Simulation summary

Crystal	System	Theory	Remark	Result
gaseous Ti(C5H5)Cl3	from the crystal with space group P21/m, 2 formula units per primitive cell	rev-vdW-DF2	-	μ 4.06 D; mean Ti–Cl bond distance 2.226 Å; mean Ti–C bond distance 2.370 Å
gaseous BiMe2(NHMe)	-	PBE0-D3(BJ)	-	μ 1.02 D; E_HOMO -6.22 eV; calculated E_gap (HOMO-LUMO) 5.83 eV; ZPE 328.4 kJ mol⁻¹; S°_298 408 J/(mol K); harmonic frequency of the strongest IR band 2979 cm⁻¹
gaseous Rh(acac)(C2H4)2	name: (acetylacetonato)bis(ethylene)rhodium	ωB97M-V without VV10//ωB97X-D3(BJ)	-	dipole moment μ 1.35 D
gaseous InH(OiPr)	name: hydrido(isopropoxo)indium	ωB97M-V without VV10//ωB97X-D3(BJ)	-	dipole moment μ 1.64 D
an isolated pair of neutral Mg and V atoms	lowest electronic state found, positive if the V end is positive	scalar-relativistic r²SCAN	-	dipole moment at a separation of 0.15 Å -0.98 D; dipole moment at a separation of 0.2 Å -0.41 D; dipole moment at a separation of 0.25 Å -0.06 D; dipole moment at a separation of 0.3 Å -0.09 D; dipole moment at a separation of 0.35 Å 3.36 D; dipole moment at a separation of 0.4 Å 3.84 D
gaseous HfCl2(NEtMe)	name: dichloro(ethylmethylamido)hafnium	ωB97M-V without VV10//ωB97X-D3(BJ)	-	dipole moment μ 3.47 D
gaseous ZnEt(OSiMe3)	name: ethyl(trimethylsiloxo)zinc	ωB97M-V without VV10//ωB97X-D3(BJ)	-	dipole moment μ 1.63 D
N + Sc system (two neutral atoms in free space)	lowest state found, positive when the dipole vector (− to +) points toward Sc	scalar-relativistic r²SCAN	-	dipole moment at a separation of 0.9 Å 0.49 D; dipole moment at a separation of 1 Å 1.47 D; dipole moment at a separation of 1.1 Å 2.48 D; dipole moment at a separation of 1.2 Å 3.53 D; dipole moment at a separation of 1.3 Å 4.68 D; dipole moment at a separation of 1.4 Å 5.66 D
gaseous Fe(dmp)2	dmp: 3-dimethylaminopropyl	PBE0-D3(BJ)	a ground state's spin is unsure	μ 3.09 D; E_HOMO -4.84 eV; calculated E_gap (HOMO-LUMO) 4.52 eV; ZPE 876.4 kJ mol⁻¹; S°_298 545 J/(mol K); harmonic frequency of the strongest IR band 2989 cm⁻¹
gaseous MoO(cyclo[NSiH2NHSiH2])(OH)Br2	-	ωB97X-D3(BJ)	-	μ 3.94 D
gaseous GaH3(PMe3)	-	PBE0-D3(BJ)	-	μ 5.77 D; E_HOMO -7.38 eV; calculated E_gap (HOMO-LUMO) 6.89 eV; ZPE 352.6 kJ mol⁻¹; S°_298 399 J/(mol K); harmonic frequency of the strongest IR band 1902 cm⁻¹
Li + S system (two neutral atoms in free space)	lowest state found, positive when the dipole vector (− to +) points toward S	scalar-relativistic r²SCAN	-	dipole moment at a separation of 1.2 Å -3.22 D; dipole moment at a separation of 1.3 Å -3.44 D; dipole moment at a separation of 1.4 Å -3.73 D; dipole moment at a separation of 1.5 Å -4.07 D; dipole moment at a separation of 1.6 Å -4.45 D
gaseous ReO2F	name: fluorodioxorhenium	ωB97M-V without VV10//ωB97X-D3(BJ)	-	dipole moment μ 1.30 D
Ni + Mo system (two neutral atoms in free space)	lowest state found, positive when the dipole vector (− to +) points toward Mo	scalar-relativistic r²SCAN	-	dipole moment at a separation of 0.6 Å 3.20 D; dipole moment at a separation of 0.7 Å 3.22 D; dipole moment at a separation of 0.8 Å 3.52 D; dipole moment at a separation of 0.9 Å 3.53 D; dipole moment at a separation of 1 Å 3.24 D; dipole moment at a separation of 1.1 Å 2.91 D
C + Co system (two neutral atoms in free space)	lowest state found, positive when the dipole vector (− to +) points toward Co	scalar-relativistic r²SCAN	-	dipole moment at a separation of 0.8 Å -1.72 D; dipole moment at a separation of 0.9 Å -1.35 D; dipole moment at a separation of 1 Å -0.81 D; dipole moment at a separation of 1.1 Å -0.18 D; dipole moment at a separation of 1.2 Å 0.47 D; dipole moment at a separation of 1.3 Å 1.09 D
gaseous Sc(N(CH3)2)Cl2	-	ωB97X-D3(BJ)	-	μ 3.51 D